Simulation summary

We ran derived from HSE06 and from r2SCAN's bands fitted to HSE06's (with spin-orbit coupling) on trigonal MgCd2O3 (P-3m1) (temperature: 300, bands: hse06, carriers: holes, doping: 19) and found that its calculated electronic band gap Eg with SOC included is 2.09 eV.
Measurements on GeS2 (amorphous) find a shear modulus of 6.06 GPa (glass, listed for glass transition range) and a Young's modulus of 20 GPa. When GeS2 (P42/nmc) is calculated with r2SCAN+D4, the modulus of rigidity is 19 GPa and the Young modulus is 47 GPa.
Measurements on SnO2 (P42/mnm) find a size of the birefringence of 0.1 (cassiterite, single crystal, at 589 nm, natural mineral) and a refractive index of 1.9968 (cassiterite, at 589 nm, anisotropic crystal). When rutile SnO2 is calculated with r2SCANh, of the electrons alone, at long wavelengths, the birefringence is 0.090 and the optical index n is 1.973.
We ran r2SCAN+rVV10 on trigonal BaZnO2 (P3121) and found that its mass density is 5.88 g/cm3, its formation energy ΔEcp relative to the most competing phases is 7 meV per atom and its energy of cohesion is 4.71 eV per atom.
When CrSnAsO6 (P-31c) is calculated with r2SCAN+U, the cell volume per atom is 10 Å3/atom.
We ran r2SCAN with the coupling to phonons on orthorhombic Ca7Pd2Au2 (Imm2) and found that its r2SCAN Sommerfeld coefficient is 13.42 mJ/(mol K²).
When tetragonal Cu2GaBS4 (I-42m) (temperature: 300) is calculated with DFT (r2SCAN), the c-axis phonon thermal conductivity κph at T = 300 K (Boltzmann transport equation, r²SCAN meta-GGA) is 6.71 W/mK.
When orthorhombic Ce(AsO4)F (Pnma) is calculated with r2SCAN+rVV10, the mass density is 4.86 g/cm3, the formation energy ΔEcp relative to the most competing phases is -46 meV per atom and the energy of cohesion is 5.43 eV per atom.
When tetragonal PbB2Se4 (I422) is calculated with hybrid DFT (HSE06), the formation energy from the elements is -0.3 eV per atom.
When Sr3Ru2O9 (P-1) is calculated with hybrid DFT (HSE06), the calculated minimum vertical gap between the valence and conduction bands is 1.80 eV and the calculated electronic band gap Eg with SOC included is 1.76 eV.
When cubic Mg3ZnSe4 (P-43m) is calculated with r2SCAN+rVV10, the mass density is 3.75 g/cm3, the formation energy ΔEcp relative to the most competing phases is 31 meV per atom and the energy of cohesion is 3.52 eV per atom.
When tetragonal CsLiZnSe2 (I-4m2) is calculated with DFT (r2SCAN), the mean longitudinal optical phonon energy ħω_LO is 21 meV, the high-frequency dielectric constant ε∞ used in the polaron model is 4.69 and the static dielectric constant used in the polaron calculation is 9.4.